| formula | symmetry | case | theory | result |
|---|---|---|---|---|
| silver molybdate | Fd-3m | - | HSE06+BSE | exciton binding energy (lowest direct state) 0.699 eV; refractive index at 589 nm including excitonic effects 2.236 |
| W2CrMn | Fm-3m | fixed V2CrMn cell | DFT-r2SCAN | calculated band gap 0.00 eV |